The removal of one surface atom as AlH(g) on aluminum (100) surface, bare before adsorption, with 25.1 × 10¹⁴ H atoms/cm² adsorbed (1.27 nm² slab cell) was studied in r2SCAN+rVV10 (remark: not checked against measurements; a rebuilt layer, which a real surface needn't reach; an upper bound), where its E_removal (easiest site found, any ligands from the surface) equals 3.45 eV.
The removal of one surface atom as SiI2(g) on Si(100)-(2×1), with one H on each dimer atom, after replacing 3.4 H per nm² by I (1.18 nm² cell) was studied in HSE06//r2SCAN+rVV10 (remark: not checked against measurements; an upper bound), where its E_removal (easiest site found, any ligands from the surface) equals 5.84 eV.
Within r2SCAN+rVV10, the removal of one surface atom as ZrBr4(g) on initially clean monoclinic ZrO2(-111) with 6.8 HBr per nm² adsorbed (1.33 nm² slab cell) (remark: not checked against measurements; a rebuilt layer, which a real surface needn't reach; an upper bound) is found to have an E_removal (easiest site found, any ligands from the surface) of 4.60 eV.
Within HSE06//r2SCAN+rVV10, the removal of one surface atom as H2O(g) on initially bare C-type (bixbyite) Y2O3(111) after HF adsorption to a surface coverage of 4.6 per square nanometer (1.94 nm² slab cell) (remark: not checked against measurements; a rebuilt layer, which a real surface needn't reach; an upper bound) is found to have an E_removal (easiest site found, any ligands from the surface) of 1.53 eV.
Within RPBE//r2SCAN+rVV10, the removal of one surface atom as TiF4(g) on clean TiN(100) surface after uptake of 11.2 F atoms/nm² (0.71 nm² slab cell) (remark: not checked against measurements; an upper bound; the slab may be too thin) is found to have an E_removal (easiest site found, any ligands from the surface) of 0.99 eV.
The removal of one surface atom as GeI2(g) on germanium (111), monolayer hydrogen-terminated (one H per top Ge atom), after 2.4 H per nm² are replaced by iodine (1.25 nm² slab cell) was studied in r2SCAN+rVV10 (remark: not checked against measurements; an upper bound), where its E_removal (easiest site found, any ligands from the surface) equals 5.38 eV.
Within r2SCAN+rVV10, the removal of one surface atom as NiF2(g) on initially bare NiSi(010), in the setting Pnma, whose b is the shortest axis, after adsorbing 10.6 F per nm² (1.13 nm² cell) (remark: not checked against measurements; a rebuilt layer, which a real surface needn't reach; an upper bound; the starting surface has a lower form) is found to have an E_removal (easiest site found, any ligands from the surface) of 5.15 eV.
Within rev-vdW-DF2//r2SCAN+rVV10, the removal of one surface atom as WCl(g) on tungsten (110) surface, bare before adsorption, with 10.6 × 10¹⁴ Cl atoms/cm² adsorbed (0.85 nm² slab cell) (remark: not checked against measurements; an upper bound) is found to have an E_removal (easiest site found, any ligands from the surface) of 8.69 eV.
Within HSE06//r2SCAN+rVV10, the removal of one surface atom as InF3(g) on fluorinated (111) surface of bixbyite In2O3 with 3.4 bridging F atoms per nm², following adsorption of 4.5 HF per nm² (1.78 nm² slab cell) (remark: not checked against measurements; a rebuilt layer, which a real surface needn't reach; an upper bound) is found to have an E_removal (easiest site found, any ligands from the surface) of 3.33 eV.
The removal of one surface atom as ZnF2(g) on initially bare wurtzite ZnO(10-10) after substituting 2 F for each of 4.5 O per nm² (1.34 nm² slab cell) was studied in RPBE//r2SCAN+rVV10 (remark: not checked against measurements; an upper bound), where its E_removal (easiest site found, any ligands from the surface) equals 2.05 eV.
Within RPBE//r2SCAN+rVV10, the removal of one surface atom as Ru(g) on ruthenium (0001) surface, bare before adsorption, with 4.0 × 10¹⁴ Cl atoms/cm² adsorbed (0.76 nm² slab cell) (remark: not checked against measurements; an upper bound) is found to have an E_removal (easiest site found, any ligands from the surface) of 7.18 eV.
Within rev-vdW-DF2//r2SCAN+rVV10, the removal of one surface atom as AlF3(g) on initially pristine α-Al2O3(0001) after substitution of 2 F for each of 10.2 O atoms per nm² (1.37 nm² slab cell) (remark: not checked against measurements; a rebuilt layer, which a real surface needn't reach; an upper bound) is found to have an E_removal (easiest site found, any ligands from the surface) of 2.37 eV.
The removal of one surface atom as Ag(g) on silver (111) surface, bare before adsorption, with 10.4 × 10¹⁴ Cl atoms/cm² adsorbed (0.86 nm² slab cell) was studied in RPBE//r2SCAN+rVV10 (remark: not checked against measurements; a rebuilt layer, which a real surface needn't reach; an upper bound), where its E_removal (easiest site found, any ligands from the surface) equals 2.08 eV.
The removal of one surface atom as SnCl4(g) on initially bare rutile SnO2(110), after adsorbing 7.0 HCl per nm² (1.29 nm² cell) was studied in r2SCAN+rVV10 (remark: not checked against measurements; a rebuilt layer, which a real surface needn't reach; an upper bound; sensitive to the slab's thickness), where its E_removal (easiest site found, any ligands from the surface) equals 4.14 eV.
Within rev-vdW-DF2//r2SCAN+rVV10, the removal of one surface atom as NiI2(g) on initially bare NiAl(110), after adsorbing 8.7 I per nm² (0.92 nm² cell) (remark: not checked against measurements; a rebuilt layer, which a real surface needn't reach; an upper bound) is found to have an E_removal (easiest site found, any ligands from the surface) of 3.74 eV.
Within rev-vdW-DF2//r2SCAN+rVV10, the removal of one surface atom as NiCl2(g) on initially bare Ni(111), after adsorbing 14.4 Cl per nm² (0.62 nm² cell) (remark: not checked against measurements; a rebuilt layer, which a real surface needn't reach; an upper bound; its electronic state is in doubt) is found to have an E_removal (easiest site found, any ligands from the surface) of 1.69 eV.
Within rev-vdW-DF2//r2SCAN+rVV10, the removal of one surface atom as LaF3(g) on rearranged hydroxylated (OH-terminated) hexagonal La2O3(0001) surface at an adsorbed HF coverage of 3.3 nm⁻² (1.20 nm² slab cell) (remark: not checked against measurements; a rebuilt layer, which a real surface needn't reach; an upper bound) is found to have an E_removal (easiest site found, any ligands from the surface) of 5.76 eV.
The removal of one surface atom as CuCl2(g) on copper (111) surface, bare before adsorption, with 4.6 × 10¹⁴ Cl atoms/cm² adsorbed (0.66 nm² slab cell) was studied in r2SCAN+rVV10 (remark: not checked against measurements; an upper bound), where its E_removal (easiest site found, any ligands from the surface) equals 5.19 eV.
The removal of one surface atom as Mo(g) on Mo(110), with half a layer of O in threefold hollows (2×1) (1.12 nm² cell) was studied in r2SCAN+rVV10 (remark: not checked against measurements; an upper bound), where its E_removal (easiest site found, any ligands from the surface) equals 7.58 eV.
The removal of one surface atom as Pt(g) on platinum (111) surface, bare before adsorption, with 3.7 × 10¹⁴ O atoms/cm² adsorbed (0.80 nm² slab cell) was studied in RPBE//r2SCAN+rVV10 (remark: not checked against measurements; an upper bound), where its E_removal (easiest site found, any ligands from the surface) equals 5.44 eV.
The removal of one surface atom as NH3(g) on GaN(0001) with 75% of the surface Ga atoms terminated by OH and 25% by H2O, after adsorption of 1.0 HCl/nm² (1.05 nm² slab cell) was studied in rev-vdW-DF2//r2SCAN+rVV10 (remark: not checked against measurements; an upper bound; the polar slab has an unscreened field; the starting surface has a lower form), where its E_removal (easiest site found, any ligands from the surface) equals 1.26 eV.
The removal of one surface atom as H2O(g) on otherwise bare anatase TiO2(101) slab carrying 3.4 adsorbed HF per nm² (1.16 nm² slab cell) was studied in HSE06//r2SCAN+rVV10 (remark: not checked against measurements; a rebuilt layer, which a real surface needn't reach; an upper bound), where its E_removal (easiest site found, any ligands from the surface) equals 0.86 eV.
Within r2SCAN+rVV10, the removal of one surface atom as H2O(g) on α-cristobalite SiO2(101) with 4.9 single silanols per nm², after adsorbing 4.9 HF per nm² (1.63 nm² cell) (remark: not checked against measurements; an upper bound) is found to have an E_removal (easiest site found, any ligands from the surface) of 0.65 eV.
The removal of one surface atom as NH3(g) on AlN(10-10), with one F on each top Al and one H on each top N, after adsorbing 4.3 HF per nm² (0.93 nm² slab cell) was studied in rev-vdW-DF2//r2SCAN+rVV10 (remark: not checked against measurements; a rebuilt layer, which a real surface needn't reach; an upper bound), where its E_removal (easiest site found, any ligands from the surface) equals 1.62 eV.
Within r2SCAN+rVV10, the removal of one surface atom as NH3(g) on restructured a-Si3N4 with NH2 and NH groups after adsorption of 5.2 HF molecules per nm² (1.16 nm² slab cell) (remark: not checked against measurements; a rebuilt layer, which a real surface needn't reach; an upper bound; one patch of a glass that a learned potential made) is found to have an E_removal (easiest site found, any ligands from the surface) of 0.51 eV.
The removal of one surface atom as PH3(g) on clean InP(110) surface after uptake of 12.2 H atoms/nm² (1.47 nm² slab cell) was studied in r2SCAN+rVV10 (remark: not checked against measurements; a rebuilt layer, which a real surface needn't reach; an upper bound), where its E_removal (easiest site found, any ligands from the surface) equals 0.25 eV.
Within r2SCAN+rVV10, the removal of one surface atom as SiH4(g) on 4H-SiC(0001), with one H on each top Si atom, after adsorbing 4.1 H per nm² (0.98 nm² slab cell) (remark: not checked against measurements; a rebuilt layer, which a real surface needn't reach; an upper bound; on the hexagonally stacked one of this polytype's two terraces) is found to have an E_removal (easiest site found, any ligands from the surface) of 1.46 eV.
Within r2SCAN+rVV10, the removal of one surface atom as GeO(g) on 2×1 dimer-reconstructed (100) face of Si0.5Ge0.5, with one Cl bonded to each dimer atom, once it has adsorbed 1.6 × 10¹⁴ O cm⁻² (1.23 nm² slab cell) (remark: not checked against measurements; a rebuilt layer, which a real surface needn't reach; an upper bound; one random arrangement of the alloy) is found to have an E_removal (easiest site found, any ligands from the surface) of 4.46 eV.
The removal of one surface atom as SiH4(g) on rearranged form of bare C54-TiSi2(001), after adsorbing 11.5 H per nm² (1.57 nm² slab cell) was studied in rev-vdW-DF2//r2SCAN+rVV10 (remark: not checked against measurements; a rebuilt layer, which a real surface needn't reach; an upper bound), where its E_removal (easiest site found, any ligands from the surface) equals 1.44 eV.
The removal of one surface atom as Rh(g) on rhodium (111) surface, bare before adsorption, with 5.4 × 10¹⁴ H atoms/cm² adsorbed (0.75 nm² slab cell) was studied in r2SCAN+rVV10 (remark: not checked against measurements; an upper bound; its electronic state is in doubt; r2SCAN+rVV10's magnetism here may be an artefact), where its E_removal (easiest site found, any ligands from the surface) equals 7.14 eV.
The removal of one surface atom as ZnF2(g) on initially bare amorphous InGaZnO4 slab with 3.4 O/nm² removed and 2 F added in place of each (1.16 nm² slab cell) was studied in RPBE//r2SCAN+rVV10 (remark: not checked against measurements; a rebuilt layer, which a real surface needn't reach; an upper bound; one patch of a glass that a learned potential made), where its E_removal (easiest site found, any ligands from the surface) equals 2.33 eV.
The removal of one surface atom as Ru(g) on clean RuAl(110) surface after uptake of 4.0 N atoms/nm² (1.00 nm² slab cell) was studied in rev-vdW-DF2//r2SCAN+rVV10 (remark: not checked against measurements; an upper bound; r2SCAN+rVV10's magnetism here may be an artefact), where its E_removal (easiest site found, any ligands from the surface) equals 8.60 eV.